With HSE06, as a correction to r²SCAN, we obtain for TlYZnS₃(010) (Cmcm) a HSE06 ionization potential of 5.02 eV and an electron affinity (EA) from the HSE06 hybrid functional of 1.86 eV. With HSE06, as a correction to r²SCAN+rVV10, we obtain for MnTiF₈(100) (C2/m) a HSE06 ionization potential of 11.85 eV and an electron affinity χ of the lowest-energy surface calculated with HSE06 of 8.19 eV. With HSE06, as a correction to r²SCAN+rVV10, we obtain for GeSi₁₇C₁₈(010) (Pm) a HSE06 ionization potential of 6.24 eV and an electron affinity (EA) from the HSE06 hybrid functional of 3.15 eV. With HSE06, as a correction to r²SCAN+rVV10, we obtain for the (221) surface of Ag2CdSiTe3Se (Cm) a HSE06 ionization potential of 5.49 eV and an electron affinity χ of the lowest-energy surface calculated with HSE06 of 4.24 eV. Calculations on ordered Mg₀.₇₅Cd₀.₂₅S(001) (I4/mmm) (against: water) with HSE06, as a correction to r²SCAN+rVV10 yield a HSE06 ionization potential of 5.37 eV and an electron affinity (EA) from the HSE06 hybrid functional of 3.42 eV. With HSE06, as a correction to r²SCAN+rVV10, we obtain for PbGe₂O₆(10-11) (P-31m) a HSE06 ionization potential of 9.13 eV and an electron affinity χ of the lowest-energy surface calculated with HSE06 of 7.37 eV. With HSE06, as a correction to r²SCAN+rVV10, we obtain for KMo₂O₄F₅(010) (P2₁/m) a HSE06 ionization potential of 10.12 eV and an electron affinity χ of the lowest-energy surface calculated with HSE06 of 5.64 eV. Calculations on Bi₂MgO₆(0001) (P-31m) with HSE06, as a correction to r²SCAN+rVV10 yield a HSE06 ionization potential of 9.26 eV and an electron affinity χ of the lowest-energy surface calculated with HSE06 of 7.20 eV. Calculations on marcasite-type NiSe₂(101) with HSE06, as a correction to r²SCAN+rVV10 (remark: about 0.3 eV more on a face of like energy) yield a HSE06 ionization potential of 5.29 eV and an electron affinity χ of the lowest-energy surface calculated with HSE06 of 4.00 eV. Calculations on NaLiCdSnS₄(20-1) (P2/c) with HSE06, as a correction to r²SCAN+rVV10 yield a HSE06 ionization potential of 5.91 eV and an electron affinity (EA) from the HSE06 hybrid functional of 3.65 eV. With HSE06, as a correction to r²SCAN+rVV10, we obtain for the (10-1) surface of Cs6Sb2Se7 (P21/m) (remark: about 0.6 eV less on a face of like energy) a HSE06 ionization potential of 4.64 eV and an electron affinity χ of the lowest-energy surface calculated with HSE06 of 2.50 eV. Calculations on NaF₂(101) (Pnnm) with HSE06, as a correction to r²SCAN+rVV10 yield a HSE06 ionization potential of 9.66 eV and an electron affinity χ of the lowest-energy surface calculated with HSE06 of 5.37 eV.